Simulation summary

[DFT-r2SCAN] TiNbSi2As2 (P4mm): mean interband ε2 from 800 to 2500 nm = 16
[DFT-r2SCAN] Nb6RhSb (Pm-3): mean Bader basin volume (Nb) = 16.3 Å³, mean Bader basin volume (Rh) = 21.1 Å³, mean Bader basin volume (Sb) = 23.0 Å³
[r²SCAN+U] YVO3 (C2/c): electrons per atom (filled shells, Y 4d) = 1.2, band centre from the valence band top (filled shells, Y 4d) = -4.80 eV, electrons per atom (filled shells, V 3d) = 3.1, band centre from the valence band top (filled shells, V 3d) = -2.55 eV, electrons per atom (filled shells, O 2p) = 5.0, band centre from the valence band top (filled shells, O 2p) = -4.31 eV
[DFT-r2SCAN] Sc4SbTe2Se (P2/m): colour CIELAB (L*) = 62, colour CIELAB (a*) = 1, colour CIELAB (b*) = 0.00, colour CIELAB (C*) = 1
[DFT-r2SCAN] MgZn12 (I4/mmm): states at the Fermi level = 0.25 per eV per atom
[DFT-r2SCAN] Sr3SbO6 (R-3): mean Bader basin volume (Sr) = 17.8 Å³, mean Bader basin volume (Sb) = 9.1 Å³, mean Bader basin volume (O) = 17.3 Å³
[DFT-HSE06] Hg(HF2)2 (Fddd): calculated least direct gap = 4.89 eV, calculated band gap with spin-orbit coupling = 4.52 eV, calculated least direct gap with spin-orbit coupling = 4.60 eV
[r²SCAN+rVV10] plutonium tetrachloride (Cmmm): sizes of spin moments (with spin-orbit coupling, Pu) = 3.68 μB, net spin moment (with spin-orbit coupling) = 3.85 μB per formula unit
[DFT-r2SCAN] Ti2IrAuAl2 (P-6m2): states at Fermi level with spin-orbit coupling = 0.44 per eV per atom
[r²SCAN+rVV10] Sr5AuAs2O (Cmc2_1): nearest neighbours (Sr–O) = 2.41 Å, nearest neighbours (Au–As) = 2.99 Å, nearest neighbours (Sr–As) = 3.05 Å
[DFT-r2SCAN] La2IrZn7 (P-4m2): shear modulus = 19.6 GPa, Young's modulus = 54.6 GPa, Poisson ratio = 0.39, density = 8.07 g/cm³, hydrostatic bulk modulus = 82.6 GPa, universal anisotropy index = 0.23
[r²SCAN+U] MgFeIrO6 (P-31c): resistivity times mean free path along worst axis = 44.5 ×10⁻¹⁶ Ω m², spin polarisation of current = -82 %
[DFT-r2SCAN] Ti6AuZn5 (Cmmm): calculated band gap = 0.00 eV
[DFT-HSE06] C28H26N2O4Ti (C2): calculated band gap = 2.79 eV
[r²SCAN+rVV10] La7BiS5 (Cmcm): mean Bader basin volume (La) = 25.1 Å³, mean Bader basin volume (Bi) = 45.2 Å³, mean Bader basin volume (S) = 28.0 Å³
[r²SCAN+rVV10] BaSrAg2Bi2 (P-3m1) (remark: metallic, and in good metals electrons carry most of the heat): bulk over shear modulus = 1.56, longitudinal sound speed = 3.19 km/s, transverse sound speed = 1.87 km/s, mean sound speed = 2.08 km/s, Debye temperature = 197 K, minimum lattice thermal conductivity = 0.39 W/(m K)
[DFT-r2SCAN] CaCo2SiP (I4mm): magnetic moment = 0.00 μB per atom
[DFT-r2SCAN] Li2AgPtCl8 (P-1): mean Bader basin volume (Li) = 3.9 Å³, mean Bader basin volume (Ag) = 17.9 Å³, mean Bader basin volume (Pt) = 14.3 Å³, mean Bader basin volume (Cl) = 29.9 Å³
[r²SCAN+U] olivine manganic phosphate: electron mass (along b) = 0.75 m_e, electron mass (along a) = 2.4 m_e
[DFT-r2SCAN] Nb2Fe3Zn (P6_3/mmc): calculated band gap = 0.00 eV
[r²SCAN+U+rVV10] Cs3LiCr2Cl9 (C2/m): volume = 25.1 Å³ per atom
[DFT-r2SCAN] Zr5Si2Bi (I4/mcm): states at the Fermi level = 0.77 per eV per atom
[DFT-r2SCAN] ScIrSi (P-62m): states at Fermi level with spin-orbit coupling = 0.27 per eV per atom, cohesive energy with spin-orbit coupling = 6.19 eV/atom
[DFT-r2SCAN] Ca2Pt4Ga3As (P-4m2): formation energy = -0.91 eV per atom